Task: estimate the RPBE on r²SCAN geometries result for one impact of a neutral 25 eV Ar atom on bare α-quartz SiO2(0001), closed by siloxane bridges (incident along the normal, on a line that passes 1.66 Å from O at the top and 1.59 Å from O 0.2 Å below the top, slab at 0 K) (remark: not checked against measurements; a longer run might end differently; one trajectory, not a mean).
Answer: residual energy change of the relaxed slab with the Ar and everything it emitted, at rest, versus the pristine slab and the isolated projectile 3.01 eV

Q: What does PBEsol on HSE06 geometries give for a Si dangling bond (backed by two O and one Si) with As in place of the Si (charge 0; 1.5 Å into the amorphous SiO2 from the interface; nearest its centre are As at 0.0 Å, O at 1.8 Å and O at 1.8 Å) in a stack of Si(110)–SiO₂ interface (remark: atoms' shifts narrowly missed their lab check; one small model of the interface)?
A: The initial-state O 1s BE with the defect minus that without it, for one atom 3.6 Å from the defect center is 0.05 eV, the initial-state Si 2p BE with the defect minus that without it, for one atom 3.6 Å from the defect center is 0.01 eV, the initial-state O 1s BE with the defect minus that without it, for one atom 3.8 Å from the defect center is -0.01 eV, the average initial-state O 1s BE shift due to the defect for 2 atoms 3.9 Å from its center is -0.01 eV, the average initial-state O 1s BE shift due to the defect for 2 atoms 4.0 Å from its center is 0.00 eV and the initial-state Si 2p BE with the defect minus that without it, for one atom 4.0 Å from the defect center is 0.02 eV.

Q: What does DD-PBE0 on r²SCAN geometries give for Mo interstitial in a-GeSe (charge state +3, E_F at midgap, averaged over the lowest-energy site of each cell) (remark: not checked against measurements; a learned potential made the glass)?
A: The E_sol vs. isolated Mo atom is -4.70 eV.

Task: estimate the HSE06-D3(BJ) on r²SCAN+rVV10 geometries result for one P atom on free-standing monolayer 1H-MoS2 with two S vacancies, one in each face and as close as they can be (remark: barely checked against measurements).
Answer: binding energy E_b at the lowest-energy site (with respect to the isolated atom, positive for binding) 5.23 eV and energy relative to an adatom on the pristine sheet, at its deepest site -4.35 eV

Task: estimate the RPBE//rev-vdW-DF2 result for WOF* → WF* + O* on F-precovered, Si-terminated tetragonal WSi₂(112) (9.6 F/nm²) (slab area 1.24 × 10⁻¹⁴ cm² per cell) (remark: the barrier may be too high, as the path starts above the reactants' lowest state; the surface itself rearranges; may include a further rebuilding of the surface).
Answer: change in transition-state energy from the clean surface, with both energies relative to the gas 1.28 eV

Q: What does PBE0-D3(BJ)//ωB97X-D3(BJ) give for the gas-phase conversion of CoCl₂ to Co(HCOO)Cl via protonolysis by HCOOH with release of HCl (remark: the same calculation in ωB97M-V missed its lab check on activation energies; the saddle lies below the separated products)?
A: The ΔH‡(298 K) from separated reactants on the quartet surface is -26.0 kJ/mol.

Q: What does r2SCAN meta-GGA give for an In atom (bonded to 6 O at 2.10 to 2.25 Å) in amorphous 4:1:1 indium-gallium-zinc oxide (pristine, quenched model 6) (remark: such values missed their lab check, which had only other elements; a learned potential made the glass)?
A: The C_Q (e²qQ/h) of ¹¹⁵In is 104 MHz and the quadrupolar asymmetry is 0.80.

Task: estimate the r²SCAN on HSE06 geometries result for B on Mg's site next to a vacancy of Mg in MgO (Fm-3m) (charge 0, spin 1/2, about Cs symmetry, nucleus: O with 5 Mg at 2.02 to 2.07 Å, 3.06 Å from the atom with the most spin, mean of 2 alike) (remark: HSE06, which gave the structure, may spread the hole too far).
Answer: C_Q(¹⁷O) 0.94 MHz and ∫(ρ↑ − ρ↓) dV over the atom's Voronoi cell 0.068 electrons

Task: estimate the harmonic transition-state theory on rev-vdW-DF2 result for the dissociation of adsorbed Al(CH₃)₂Cl into adsorbed Al(CH₃)Cl and CH₃ on the Al-terminated Ni₂Al₃(101̄1) surface (remark: this method missed its lab check on barriers).
Answer: decadic logarithm of the forward rate coefficient in s⁻¹ at 200 °C 10.4, decadic logarithm of the forward rate coefficient in s⁻¹ at 300 °C 10.8, decadic logarithm of the forward rate coefficient in s⁻¹ at 400 °C 11.1, log10(k_rev/s⁻¹) at 300 °C, per site at unit coverages 7.7 and log10 of the reactive sticking coefficient at 300 °C 0.0

Q: What does G0W0@ωB97X-D3(BJ)//ωB97X-D3(BJ) give for gaseous SiCl4(PMe3) (name: tetrachloro(trimethylphosphine)silicon)?
A: The binding energy of the occupied level numbered 13 from the HOMO, degenerate sets counted once is 19.2 eV.

Q: What does r2SCAN meta-GGA give for an O atom (bonded to 3 In; 3.89 Å from the defect) at interstitial H (charge -1; as a hydroxyl; nearest metals Zn at 2.4 Å, In at 2.6 Å, In at 2.9 Å, In at 3.0 Å and In at 3.0 Å) in a-InZnO (In:Zn = 5:1) (remark: not checked against measurements; a learned potential made the glass; the structure isn't a minimum in HSE06; it may ionize in a larger cell; metals trap two of the electrons, and in HSE06 such forms are almost never as stable as charge +1; includes a lasting rearrangement of the glass; without the cell's charged background, about 0.2 eV higher per unit of positive charge; with the core hole its sign may differ)?
A: The ΔE_B(O 1s, initial state) with respect to the pristine-film O average is -0.43 eV and the initial-state oxygen 1s core-electron binding energy minus that of the same atom without the defect is 0.10 eV.

Q: What does r²SCAN+rVV10 + transition-state theory with a kT/h prefactor give for a dangling bond of Ge3≡Ge• type near the Ge(001)/GeO₂ interface (1.5 Å into the Ge from interface 2, total charge 0, reaction: Ge-H + H2O → Ge-OH + H2) (remark: one path at one site in one model; the products have a lower arrangement; not checked against measurements)?
A: The log10 of the backward rate constant in s⁻¹, including ZPE correction, at 125 °C is -5.7 and the log10 of the backward rate constant in s⁻¹, including ZPE correction, at 400 °C is 2.1.